| formula | symmetry | system | theory | remark | ΔEf [eV] |
|---|---|---|---|---|---|
| GaSc2N3 | P3m1 | neutral Ga_Sc (site 2 of 4), 36-atom cell, μi = μi(pure element) | PBEsol | doubtful: it includes the strain energy of another functional's geometry | 2.92 |
| Ga5AlAs6 | P3m1 | neutral Al_Ga (site 3 of 5), 36-atom cell, μi = μi(pure element) | r2SCAN | doubtful: it includes the strain energy of another functional's geometry | -0.35 |
| W2SSeTe2 | P3m1 | neutral V_Se, 24-atom cell, μi = μi(pure element) | rev-vdW-DF2 | - | 3.25 |
| Pb5Sn3Se8 | P2/m | neutral Se_Pb (site 3 of 3), 32-atom cell, μi = μi(pure element) | PBEsol | doubtful | 2.17 |
| BiSb3STe5 | Cm | neutral V_Te (site 3 of 5), 30-atom cell, μi = μi(pure element) | r2SCAN+D4 | doubtful: it includes the strain energy of another functional's geometry | 1.32 |
| Ge2Si5 | P1 | neutral V_Si (site 8 of 10), 28-atom supercell, Ge-rich conditions | PET-OMat-S (machine-learned potential) | - | 3.19 |
| Mg4Ta2Se9 | P-3c1 | neutral V_Mg (site 1 of 2), 30-atom cell, μi = μi(pure element) | PBEsol | doubtful | 3.57 |
| CdInAlO4 | R3m | neutral Al_In, 28-atom cell, μi = μi(pure element) | SevenNet-l3i5 (machine-learned potential) | - | -2.58 |
| GeSiO4 | Cmmm | neutral O vacancy (next to 1 Ge and 2 Si), under -1.5% of biaxial strain in the (001) plane ({001} on the underlying tetragonal axes), 24-atom cell, from the pure elements | PBEsol | - | 4.69 |
| Al6PAs5 | P3m1 | neutral P_As (site 4 of 5), 36-atom cell, μi = μi(pure element) | MACE-MPA-0 (machine-learned potential) | - | -0.29 |
| In3GaP2As2 | Pm | neutral In_Ga, 32-atom cell, μi = μi(pure element) | PBE | doubtful: it includes the strain energy of another functional's geometry | 0.27 |
| LaScSb | I4/mmm | neutral Sb_Sc, 30-atom cell, μi = μi(pure element) | PET-MAD-S 1.6 (machine-learned potential) | - | -0.17 |
| MgCdTe2 | P3m1 | neutral Cd_Mg, 36-atom cell, μi = μi(pure element) | PBE | doubtful: it includes the strain energy of another functional's geometry | 0.91 |
| Hf2TiVO8 | P1 | neutral v_Hf (site 1 of 2), 36-atom cell, μi = μi(pure element) | PBEsol | doubtful: it relaxed to a cell whose proportions differ from the given one's by over 8% | 8.65 |
| HfNi2Si2 | I4/mmm | neutral V_Hf, 25-atom cell, μi = μi(pure element) | r2SCAN | - | 3.95 |
| Nb2CSn MAX phase | - | neutral Nb_Sn, 32-atom cell, μi = μi(pure element) | PBEsol | - | 1.05 |